compound; symmetry; method; result
AgBi2ScS5 (silver bismuth scandium sulfide); Cmc21, No. 36; r²SCAN; E_f -0.81 eV per atom
BaCeV2O8 (barium cerium vanadium oxide); P-3m1, No. 164; r2SCAN with spin–orbit coupling; r2SCAN-calculated gap including spin-orbit effects 2.10 eV